Computed values

1. low-density amorphous InGaZnO$_4$ (4.75 g/cm³), Ga atom (neighbours O at 1.84, 1.85, 1.86 and 1.95 Å; nearest metal Ga at 3.20 Å; 1.86 Å from the defect) at an O vacancy (charge +2; the missing O was bonded to 1 In and 2 Ga; nearest metals Ga at 1.9 Å, Ga at 2.0 Å, In at 2.4 Å, Ga at 3.3 Å and Ga at 3.5 Å): LAK ΔSCF on r2SCAN geometries (remark: not checked against measurements; a learned potential made the glass; without the cell's charged background, about 0.2 eV higher per unit of positive charge) core-level Ga 2p binding-energy shift (relative to its element's mean in the defect-free film) 0.51 eV
2. amorphous Ga2O3, Ga atom (neighbours O at 1.87, 1.91, 1.94, 1.96 and 2.05 Å; nearest metal Ga at 2.93 Å; 2.72 Å from the defect) at interstitial H (charge +1; as a hydroxyl; nearest metals Ga at 2.4 Å, Ga at 2.5 Å, Ga at 2.5 Å, Ga at 2.7 Å and Ga at 2.8 Å): HSE06 ΔSCF on r2SCAN geometries (remark: not checked against measurements; a learned potential made the glass; without the cell's charged background, about 0.2 eV higher per unit of positive charge) core-level Ga 2p binding-energy shift (relative to its element's mean in the defect-free film) 0.53 eV
3. In-Ga-Zn oxide (amorphous, 1:3:2 metal atomic ratio), Ga atom (neighbours O at 1.85, 1.86, 1.87 and 1.91 Å; nearest metal Zn at 2.88 Å; 2.62 Å from the defect) at an O vacancy (charge +2; the missing O was bonded to 3 Ga; nearest metals Ga at 2.3 Å, Ga at 2.6 Å, Ga at 2.8 Å, Ga at 2.8 Å and Zn at 2.9 Å): LAK ΔSCF on r2SCAN geometries (remark: not checked against measurements; a learned potential made the glass; without the cell's charged background, about 0.2 eV higher per unit of positive charge) core-level Ga 2p binding-energy shift (relative to its element's mean in the defect-free film) 0.39 eV
4. a-GaZnO (Ga:Zn = 5:1), Ga atom (with a share of the trapped electrons; neighbours O at 1.90, 1.98 and 1.98 Å; nearest metal Ga at 2.58 Å; 1.62 Å from the defect) at an O vacancy (charge 0; the missing O was bonded to 2 Ga and 1 Zn; nearest metals Ga at 1.6 Å, Ga at 1.8 Å, Zn at 2.5 Å, Ga at 3.0 Å and Ga at 3.3 Å): LAK ΔSCF on r2SCAN geometries (remark: not checked against measurements; a learned potential made the glass) core-level Ga 2p binding-energy shift (relative to its element's mean in the defect-free film) -0.17 eV
5. amorphous In-Ga-Zn oxide (In:Ga:Zn = 1:2:1), Ga atom (neighbours O at 1.83, 1.85 and 1.89 Å; H at 1.61 Å; nearest metal Ga at 2.98 Å; 1.61 Å from the defect) at an O vacancy holding one H (charge +1; as H on metal; the missing O was bonded to 1 In, 2 Ga and 1 Zn; nearest metals Ga at 1.8 Å, In at 2.0 Å, Ga at 2.5 Å, Zn at 2.6 Å and Ga at 3.7 Å): r2SCAN ΔSCF (remark: not checked against measurements; a learned potential made the glass; without the cell's charged background, about 0.2 eV higher per unit of positive charge) core-level Ga 2p binding-energy shift (relative to its element's mean in the defect-free film) -0.08 eV